When the (101̄0) surface of lanthanum silver aluminum germanide La₃AgAl₃Ge₂ (P6̄2m) (6.3 Å thick film) is calculated with LDA, the work function Φ is 2.77 eV. We ran HSE06 on the (100) surface of Zr-In-Al compound Zr₂InAl (I4̄m2) (10.4 Å thick film) and found that its work function Φ is 3.79 eV. We ran MS1 on a film, in (001) orientation, of nickel tin arsenide Ni₅SnAs₂ (with a thickness of about 11 Å, orientation given in the ordered crystal's own axes) and found that its work function Φ is 4.96 eV. We ran HSEsol on a film, in (110) orientation, of Rh-Cu-Al compound RhCu₄Al₅ (~9 Å thick ({310} of the parent cubic lattice), outermost Cu replaced by Co) (remark: doubtful) and found that its work function Φ is 4.19 eV. When the (110) surface of V-Pt-Au compound V₄Pt₅Au (P4/mmm) (7.6 Å thick film) is calculated with HSE06, the work function Φ is 4.88 eV. We ran HISS on the (001) surface of IrCo (I41/amd) (9.3 Å film) (remark: doubtful) and found that its work function Φ is 5.14 eV. When a 2D sheet of hafnium tantalum tin selenide HfTa₂SnSe₈ (P2/m) (number of layers: 1) is calculated with r2SCAN+D3(BJ), the work function Φ is 5.29 eV. We ran r2SCAN+rVV10 on the (110) surface of Ti-Co-Al compound Ti₃Co₅Al₂ (P4/mmm) (8.2 Å thick film) (remark: doubtful) and found that its work function Φ is 4.52 eV. When a film, in (101) orientation, of Rh-Au-In compound RhAuIn₄ (~7 Å thick ({111} of the parent cubic lattice), outermost In replaced by Al) is calculated with HSE06, the work function Φ is 4.00 eV. When the (110) surface of Ti5Ru4Rh (P4/mmm) (8.6 Å film) is calculated with optB88-vdW, the work function Φ is 4.68 eV. When the (110) surface of Ti-V-Zn compound TiVZn₄ (P4/mmm) (7.7 Å thick film) is calculated with GGA-PBEsol, the work function Φ is 4.20 eV. We ran r²SCAN on C₂NTa₄ (112̄0) (R3̄m) (6.2 Å thick film) and found that its work function Φ is 3.70 eV. When the (110) surface of tantalum oxide TaO₂ (I4₁/a) (3.4 Å thick film) is calculated with r²SCAN, the work function Φ is 5.37 eV. We ran GGA-PBEsol on the (010) surface of In4GaTe3Se2 (R3m) (8.4 Å film) and found that its work function Φ is 4.54 eV. When the (112̄0) surface of Au-Cu-Sn compound Au₂CuSn₃ (P6₃22) (7.4 Å thick film) is calculated with HSE06, the work function Φ is 4.28 eV. We ran r²SCAN on the (100) surface of CrRh2Co (I4/mmm) (5.6 Å film) and found that its work function Φ is 4.71 eV.